Calculated properties

[transition-state theory on rev-vdW-DF2//r2SCAN+rVV10] bare amorphous HfO2, reaction C4H9S* → C4H8 + S* + H* at a full inhibitor layer of butanethiol (bound by BuSH → C4H9S* + H*; 0.8 per nm²), 1.19 nm² cell (remark: r2SCAN+rVV10 missed its lab check on layers' densities and losses; one patch of a glass that a learned potential made): log10 of the net turnover frequency in s⁻¹ at 150 °C, neglecting competing reactions = -12.5, log10 of the net turnover frequency in s⁻¹ at 250 °C, neglecting competing reactions = -7.6, log10 of the net turnover frequency in s⁻¹ at 350 °C, neglecting competing reactions = -4.2, log10 of the net turnover frequency in s⁻¹ at 450 °C, neglecting competing reactions = -1.8
[transition-state theory on r2SCAN+rVV10] bare Mo(110), reaction Si(OH)(OtBu)3 → Si(OtBu)3* + OH* (Si(OH)(OtBu)3 = tris(tert-butoxy)(hydroxy)silane) at a full inhibitor layer of (dimethylamino)trimethylsilane (bound by SiMe3(NMe2) → SiC5H14N* + ½ H2; 2.0 per nm²), less one molecule per cell,, 1.54 nm² cell, gas at 10 Pa (remark: not checked against measurements; from a constrained structure, not a true saddle; the product can fall back, so it assumes a further step that takes 1 s; with estimated vibrations): log10 of the net turnover frequency in s⁻¹ at 150 °C, neglecting competing reactions = -0.1, log10 of the net turnover frequency in s⁻¹ at 250 °C, neglecting competing reactions = -3.0, log10 of the net turnover frequency in s⁻¹ at 350 °C, neglecting competing reactions = -5.2
[transition-state theory on r2SCAN+rVV10] amorphous Si3N4 with 4.3 NH2 and 4.3 NH per nm², reaction C11H19O2* + H2O → Hthd + OH* at a full inhibitor layer of 2,2,6,6-tetramethyl-3,5-heptanedione (enol) (bound by Hthd + NH2* → C11H19O2* + NH3; 1.7 per nm²), 1.16 nm² cell, gas at 10 Pa (remark: this method missed its lab check on layers' densities and losses; crowded by its periodic images; its edge-sharing tetrahedra may be unusually reactive; one patch of a glass that a learned potential made; the slab has a lower form): log10 of the net turnover frequency in s⁻¹ at 150 °C, neglecting competing reactions = -6.5, log10 of the net turnover frequency in s⁻¹ at 250 °C, neglecting competing reactions = -5.4, log10 of the net turnover frequency in s⁻¹ at 350 °C, neglecting competing reactions = -4.7, log10 of the net turnover frequency in s⁻¹ at 450 °C, neglecting competing reactions = -4.1
[transition-state theory on optB88-vdW//r2SCAN+rVV10] TiN (100), bare, reaction [C4H9S]* + Ru(acac)2(CO)2 → [C4H9S]Ru(acac)2(CO)* + CO (Ru(acac)2(CO)2 = bis(acetylacetonato)dicarbonylruthenium) at a full inhibitor layer of butanethiol (bound by BuSH → C4H9S* + ½ H2; 5.6 per nm²), 1.78 nm² supercell, gas pressure 10 Pa (remark: not checked against measurements; from a constrained structure, not a true saddle; the final products' energy is unknown; the reference layer relaxed to a lower form; with estimated vibrations): log10 of the net turnover frequency in s⁻¹ at 150 °C, neglecting competing reactions = -76.3, log10 of the net turnover frequency in s⁻¹ at 250 °C, neglecting competing reactions = -62.7, log10 of the net turnover frequency in s⁻¹ at 350 °C, neglecting competing reactions = -53.5